DFT results

With SOGGA, we obtain for Sb substituting for Ge in Hf3Ge2 [P4/mbm] (1 in 12) a density of states within about 0.4 eV of the Fermi level of 0.633 states/eV per atom.
Calculations on a neutral O vacancy (next to 2 Ta) in K$_3$TiTa$_2$O$_9$ [P$\bar{3}$m1, trigonal] (supercell of 30 atoms) with GGA-PBEsol yield a density of states within about 0.4 eV of the Fermi level of 0.000 states/eV per atom.
Calculations on a Pb-on-Cd substitution in B2 YbCd (site fraction 1/16) with r²SCAN+rVV10 yield a density of states within about 0.4 eV of the Fermi level of 5.503 states/eV per atom.
With GGA-PBEsol, we obtain for Ta$_2$Nb$_2$MoP$_5$ [P$\bar{6}$m2, hexagonal] a density of states within about 0.4 eV of the Fermi level of 0.301 states/eV per atom.